Simulation summary

* Ag2CO3 (space group P21/m, #11), oxygen vacancy, 4f position, fractional coordinates 0.29, 0.63, 0.41, host decomposition products as atomic reservoirs: r²SCAN with HSE06 band edges (remark: further charges may be stable) defect formation energy at the valence band maximum (q = 0) 2.32 eV